DFT results

amorphous HfO2 with 6.7 OH per nm², reaction HfCl4 → HfCl3* + Cl* at a full inhibitor layer of bis(dimethylamino)dimethylsilane (bound by SiMe2(NMe2)2 + H* → SiC4H12N* + C2H7N; 1.7 per nm²), 1.19 nm² cell, gas at 10 Pa
functional: transition-state theory on rev-vdW-DF2//r²SCAN+rVV10
remark: not checked against measurements; includes a rearrangement of the surface; one patch of a glass that a learned potential made; the product can fall back, so it assumes a further step that takes 1 s; with estimated vibrations
log10(r_net / s⁻¹) per site at 150 °C, competing reactions neglected: -11.5
log10(r_net / s⁻¹) per site at 250 °C, competing reactions neglected: -9.1
log10(r_net / s⁻¹) per site at 350 °C, competing reactions neglected: -7.7

the reaction Mo((CH3)3CN)2(N(CH3)2)2* → Mo(CH3C(CH2)(CH3)N)((CH3)3CN)(N(CH3)2)2* + H* on Mo(110) precovered with 1.7 N(CH3)2 per nm², 1.75 nm² cell
functional: harmonic transition-state theory on optB88-vdW//rev-vdW-DF2
remark: the same calculation in rev-vdW-DF2 missed its lab check on clean surfaces' barriers; may be too fast, as any rise to the separated fragments isn't counted
log10(kf/s⁻¹) at 200 °C: 8.2
log10(kf/s⁻¹) at 300 °C: 9.0
log10(kf/s⁻¹) at 400 °C: 9.6
log10(reaction probability per collision from the gas) at 300 °C, site blocking by the layer ignored: 0.0

reaction Pt(acac)2* → Pt(acac)* + acac* on Si-terminated PtSi(011) (axes b < a < c), acac: acetylacetonate
functional: rev-vdW-DF2
remark: this method puts whole depositions too far uphill
surface reaction energy ΔE, each adsorbate in its own cell: -3.31 eV

Cl_O in a-Ga2O3, at an O site originally bonded to Ga at 1.86 Å, Ga at 1.94 Å, Ga at 2.05 Å, Ga at 2.08 Å
functional: HISS
remark: a learned potential made the glass; not checked against measurements; one site in one model; the ion has left its site, so it's more like an interstitial near a neutral vacancy; includes a lasting rearrangement of the glass; a lower form of another sort isn't counted
Ec − ε(−/+): 0.39 eV

acid hydrolysis of the Si–N bond in the silicon nitride cluster model Si(NH2)(OH)2-NH2 by H3O⁺ in aqueous solution, 3 further explicit waters, etchant at 1 mol/L, associative path
functional: B3LYP-D4/C-PCM
remark: this method missed its lab check; ωB97M-V's Si-N barriers are far below those from measured etch rates
free-energy increase ΔG at 25 °C between the two states identified by ωB97M-V as setting the barrier: 20.8 kJ mol⁻¹

Si(110) slab with H atoms on the remaining surface sites, band of the Si-H stretch of SiH bonded to Si (one mode per cell) at the reacting site after the step SiH2CH3* → SiH* + CH4(g) (at two bonded surface atoms (Si-SiH2CH3 and Si-H)), 1.3 nm² cell
functional: r²SCAN+rVV10
remark: not checked against measurements; this method's intensities are noisy on Si and Ge, and weak ones by twofold or more; the product may have lower forms
IR intensity per cell from the dynamic dipole normal to the surface: 4.8 km/mol

reaction Ru(EtCp)(dmpd)* → Ru(dmpd)* + (EtCp)* on Ru(0001) precovered with 0.6 (EtCp) per nm², 1.59 nm² cell, dmpd: 2,4-dimethylpentadienyl
functional: rev-vdW-DF2
remark: this method missed its lab check on clean surfaces' barriers; DFT didn't follow the whole path; the saddle is mainly another motion than the bond's breaking; the clean surface's value is doubtful
difference in gas-referenced transition-state energy between the covered and clean surfaces (covered − clean): 0.40 eV

amorphous InGaZnO4 (cooled at 270 K/ps), O atom (bonded to 2 In and 1 Zn; 2.77 Å from the defect) at an O vacancy holding one H (charge +1; as H on metal; the missing O was bonded to 2 In and 1 Ga; nearest metals Ga at 1.9 Å, In at 2.3 Å, In at 2.6 Å, Zn at 2.8 Å and In at 3.1 Å)
functional: LAK on r²SCAN geometries
remark: such values missed their lab check; a learned potential made the glass
C_Q (e²qQ/h) of ¹⁷O: 5.37 MHz